DFT results

crystal, space group, functional, shear elastic modulus [GPa], Young's modulus E [GPa], measured
triplite-type Co₂(PO₄)F, -, r2SCAN+U, 52, 138, -
Hf2SnC MAX phase, P63/mmc, PBEsol, 93, 231, Young's modulus = 237 GPa (211 MAX phase)
TlHoTe₄, P4/nbm, r2SCAN+rVV10, 21, 53, -
BaCuScTe₃, Cmcm, r2SCAN+rVV10, 26, 65, -